Calculated properties

[RPBE//r²SCAN+rVV10] (0001)-oriented beta-Si3N4 with surface concentrations of 6.0 NH2/nm2 and 6.0 NH/nm2, reaction N-SiHCl2* + H → N-SiCl2* + H2 (hydrogen abstraction by a radical; following N-H* + SiHCl3 → N-SiHCl2* + HCl; the grafted Si is bonded to one NH of the surface), calculated in a cell of 1.50 square nanometers (remark: not checked against measurements; no other adsorption site was searched): E(pre-reaction complex) − E(surface) − E(gas-phase reactant) = 0.11 eV
[rev-vdW-DF2//r²SCAN+rVV10] amorphous Al2O3 (bare surface), etch step CH2F2(g) → CH2F (on 1 Al and 1 O) + F (on 1 Al) (CH2F2 breaking its C-F bond), computational cell spanning 1.11 nm² in the surface plane (remark: not checked against measurements; one patch of a glass that a learned potential made): E_ads = E(surface + reactant) − E(surface) − E(reactant) = -0.67 eV, product energy relative to the separated reactants = -2.55 eV
[r²SCAN+rVV10] α-cristobalite SiO2(101) with 4.9 single silanols per nm², reaction O-Ni(acac)* + H2S → O-Ni(SH)* + Hacac (co-reactant's ligand exchange; following O-H* + Ni(acac)2 → O-Ni(acac)* + Hacac; the grafted Ni is bonded to one O and one OH of the surface), 1.63 nm² cell (remark: not checked against measurements): adsorption energy before reaction, E(adsorbed) − E(separated) = -0.58 eV, E(separated products) − E(separated reactants) = 0.83 eV, E(separated products, best site found) − E(separated reactants) = 0.76 eV, reaction energy to the adsorbed product state, referenced to the separated reactants, before desorption = -0.26 eV, desorption energy of the gaseous product = 1.09 eV
[RPBE//r²SCAN+rVV10] adatom-reconstructed clean Ge(111)-2×2, reaction Ge2H6(g) → Ge2H5* + H* (dissociative adsorption; Ge2H5 goes to the Ge adatom and H to the Ge rest atom) at an adatom and the nearest rest atom (bare Ge and bare Ge), cell cross-section 1.66 nm² parallel to the surface (remark: not checked against measurements): adsorption energy before reaction, E(adsorbed) − E(separated) = 0.19 eV, reaction energy from separated reactants to product = -0.45 eV